First-principles data

La2Ni7Ga12 (space group P-6) / DFT-r2SCAN / Ga 4s electron count per atom (filled states) 1.1 / centroid of the occupied Ga 4s PDOS (E$_F$ = 0) -6.82 eV / Ga 4p electron count per atom (filled states) 2.2 / centroid of the occupied Ga 4p PDOS (E$_F$ = 0) -3.88 eV
CaLaIr$_4$Ga$_4$ (space group #123) / DFT-r2SCAN / La 5d electron count per atom (filled states) 2.0 / centroid of the occupied La 5d PDOS (E$_F$ = 0) -3.11 eV / La 4f electron count per atom (filled states) 0.2 / centroid of the occupied La 4f PDOS (E$_F$ = 0) -2.05 eV / Ir 5d electron count per atom (filled states) 8.1 / centroid of the occupied Ir 5d PDOS (E$_F$ = 0) -2.63 eV
BiGaAsO6 (space group P-31c) / DFT-r2SCAN / O 2p electron count per atom (filled states) 4.9 / centroid of the occupied O 2p PDOS (E$_F$ = 0) -3.27 eV
Ti$_2$Al (space group #194) / DFT-r2SCAN / Ti 3d electron count per atom (filled states) 2.9 / centroid of the occupied Ti 3d PDOS (E$_F$ = 0) -1.20 eV / Al 3p electron count per atom (filled states) 2.6 / centroid of the occupied Al 3p PDOS (E$_F$ = 0) -2.19 eV
C$_{13}$H$_9$N$_7$O$_8$S$_2$Zn (space group #15) / r2SCAN+rVV10 / N 2p electron count per atom (filled states) 3.1 / centroid of the occupied N 2p PDOS (E$_{VBM}$ = 0) -5.92 eV / H 1s electron count per atom (filled states) 0.6 / centroid of the occupied H 1s PDOS (E$_{VBM}$ = 0) -6.83 eV / S 3p electron count per atom (filled states) 3.7 / centroid of the occupied S 3p PDOS (E$_{VBM}$ = 0) -3.64 eV
BaPdSnSi$_2$ (space group #107) / DFT-r2SCAN / Sn 5p electron count per atom (filled states) 2.9 / centroid of the occupied Sn 5p PDOS (E$_F$ = 0) -3.18 eV / Si 3p electron count per atom (filled states) 2.9 / centroid of the occupied Si 3p PDOS (E$_F$ = 0) -3.04 eV
SrZn(OH)$_4$·H$_2$O (space group #2) / DFT-r2SCAN / Zn 3d electron count per atom (filled states) 9.9 / centroid of the occupied Zn 3d PDOS (E$_{VBM}$ = 0) -3.49 eV / O 2p electron count per atom (filled states) 5.2 / centroid of the occupied O 2p PDOS (E$_{VBM}$ = 0) -2.46 eV / H 1s electron count per atom (filled states) 0.3 / centroid of the occupied H 1s PDOS (E$_{VBM}$ = 0) -5.64 eV
Ni$_3$Zn$_2$Sn$_2$ (space group #160) / DFT-r2SCAN / Ni 3d electron count per atom (filled states) 9.0 / centroid of the occupied Ni 3d PDOS (E$_F$ = 0) -2.11 eV / Zn 3d electron count per atom (filled states) 10 / centroid of the occupied Zn 3d PDOS (E$_F$ = 0) -7.71 eV / Sn 5s electron count per atom (filled states) 1.5 / centroid of the occupied Sn 5s PDOS (E$_F$ = 0) -8.40 eV
RhTi$_3$Te$_6$ (space group #148) / DFT-r2SCAN / Rh 4d electron count per atom (filled states) 8.4 / centroid of the occupied Rh 4d PDOS (E$_F$ = 0) -2.71 eV / Ti 3d electron count per atom (filled states) 2.9 / centroid of the occupied Ti 3d PDOS (E$_F$ = 0) -2.25 eV / Te 5s electron count per atom (filled states) 1.8 / centroid of the occupied Te 5s PDOS (E$_F$ = 0) -11.76 eV
La2YAg6 (space group P6/mmm) / DFT-r2SCAN / La 5d electron count per atom (filled states) 2.3 / centroid of the occupied La 5d PDOS (E$_F$ = 0) -2.05 eV / La 4f electron count per atom (filled states) 0.2 / centroid of the occupied La 4f PDOS (E$_F$ = 0) -1.87 eV / Y 4d electron count per atom (filled states) 2.0 / centroid of the occupied Y 4d PDOS (E$_F$ = 0) -1.95 eV
SrYO(BO$_3$) (space group #62) / DFT-r2SCAN / Y 4d electron count per atom (filled states) 1.2 / centroid of the occupied Y 4d PDOS (E$_{VBM}$ = 0) -2.02 eV / B 2p electron count per atom (filled states) 1.0 / centroid of the occupied B 2p PDOS (E$_{VBM}$ = 0) -4.04 eV / O 2p electron count per atom (filled states) 5.0 / centroid of the occupied O 2p PDOS (E$_{VBM}$ = 0) -2.01 eV
Pd$_2$Ag$_4$Au$_3$ (space group #12) / DFT-r2SCAN / Pd 4d electron count per atom (filled states) 9.5 / centroid of the occupied Pd 4d PDOS (E$_F$ = 0) -2.12 eV / Ag 4d electron count per atom (filled states) 9.9 / centroid of the occupied Ag 4d PDOS (E$_F$ = 0) -4.53 eV / Au 5d electron count per atom (filled states) 9.8 / centroid of the occupied Au 5d PDOS (E$_F$ = 0) -4.20 eV
Sc$_5$Zn$_2$Ga$_5$ (space group #71) / DFT-r2SCAN / Ga 4p electron count per atom (filled states) 2.8 / centroid of the occupied Ga 4p PDOS (E$_F$ = 0) -2.66 eV
CsRb2KI4 (space group P2/m) / r2SCAN+rVV10 / I 5p electron count per atom (filled states) 5.8 / centroid of the occupied I 5p PDOS (E$_{VBM}$ = 0) -0.46 eV
NaTiSbO$_5$ (space group #15) / DFT-r2SCAN / Ti 3d electron count per atom (filled states) 2.0 / centroid of the occupied Ti 3d PDOS (E$_{VBM}$ = 0) -2.68 eV / Sb 5s electron count per atom (filled states) 0.6 / centroid of the occupied Sb 5s PDOS (E$_{VBM}$ = 0) -7.74 eV / Sb 5p electron count per atom (filled states) 1.0 / centroid of the occupied Sb 5p PDOS (E$_{VBM}$ = 0) -4.42 eV
Y$_3$MnCo$_3$ (space group #12) / DFT-r2SCAN / Y 4d electron count per atom (filled states) 2.1 / centroid of the occupied Y 4d PDOS (E$_F$ = 0) -1.87 eV / Mn 3d electron count per atom (filled states) 5.6 / centroid of the occupied Mn 3d PDOS (E$_F$ = 0) -2.65 eV / Co 3d electron count per atom (filled states) 7.9 / centroid of the occupied Co 3d PDOS (E$_F$ = 0) -1.92 eV
Sr$_3$Ni$_2$In$_3$ (space group #63) / DFT-r2SCAN / Ni 3d electron count per atom (filled states) 9.0 / centroid of the occupied Ni 3d PDOS (E$_F$ = 0) -1.37 eV / In 5s electron count per atom (filled states) 1.5 / centroid of the occupied In 5s PDOS (E$_F$ = 0) -5.40 eV / In 5p electron count per atom (filled states) 2.7 / centroid of the occupied In 5p PDOS (E$_F$ = 0) -1.79 eV
Ba4Al3TiO4(PO4)4F4 (space group P-1) / DFT-r2SCAN / P 3p electron count per atom (filled states) 1.1 / centroid of the occupied P 3p PDOS (E$_F$ = 0) -5.25 eV / O 2p electron count per atom (filled states) 5.0 / centroid of the occupied O 2p PDOS (E$_F$ = 0) -2.84 eV / F 2p electron count per atom (filled states) 5.7 / centroid of the occupied F 2p PDOS (E$_F$ = 0) -3.43 eV
NaPb$_2$GaI$_6$ (space group #146) / r2SCAN+rVV10 / I 5p electron count per atom (filled states) 5.3 / centroid of the occupied I 5p PDOS (E$_{VBM}$ = 0) -2.06 eV
GdOsIrSi2 (space group I-4m2) / DFT-r2SCAN / Gd 5d electron count per atom (filled states) 2.2 / centroid of the occupied Gd 5d PDOS (E$_F$ = 0) -3.09 eV / Gd 4f electron count per atom (filled states) 7.1 / centroid of the occupied Gd 4f PDOS (E$_F$ = 0) -5.13 eV / Os 5d electron count per atom (filled states) 7.2 / centroid of the occupied Os 5d PDOS (E$_F$ = 0) -2.84 eV
Rb$_2$AgCaCl$_5$ (space group #36) / r2SCAN+rVV10 / Rb 4p electron count per atom (filled states) 6.0 / centroid of the occupied Rb 4p PDOS (E$_{VBM}$ = 0) -9.45 eV / Ag 4d electron count per atom (filled states) 9.9 / centroid of the occupied Ag 4d PDOS (E$_{VBM}$ = 0) -1.74 eV / Cl 3p electron count per atom (filled states) 5.7 / centroid of the occupied Cl 3p PDOS (E$_{VBM}$ = 0) -2.37 eV
MgNH (space group #175) / DFT-r2SCAN / N 2p electron count per atom (filled states) 4.9 / centroid of the occupied N 2p PDOS (E$_{VBM}$ = 0) -1.90 eV / H 1s electron count per atom (filled states) 0.3 / centroid of the occupied H 1s PDOS (E$_{VBM}$ = 0) -4.46 eV
K$_2$Hf$_2$O$_5$ (space group #52) / DFT-r2SCAN / K 3p electron count per atom (filled states) 6.0 / centroid of the occupied K 3p PDOS (E$_{VBM}$ = 0) -11.95 eV / Hf 5d electron count per atom (filled states) 1.7 / centroid of the occupied Hf 5d PDOS (E$_{VBM}$ = 0) -2.61 eV / O 2p electron count per atom (filled states) 5.0 / centroid of the occupied O 2p PDOS (E$_{VBM}$ = 0) -1.62 eV
C$_{32}$H$_{32}$Br$_2$N$_4$Pd (space group #2) / r2SCAN+rVV10 / N 2p electron count per atom (filled states) 3.6 / centroid of the occupied N 2p PDOS (E$_{VBM}$ = 0) -5.17 eV / H 1s electron count per atom (filled states) 0.6 / centroid of the occupied H 1s PDOS (E$_{VBM}$ = 0) -5.60 eV / Pd 4d electron count per atom (filled states) 8.8 / centroid of the occupied Pd 4d PDOS (E$_{VBM}$ = 0) -1.76 eV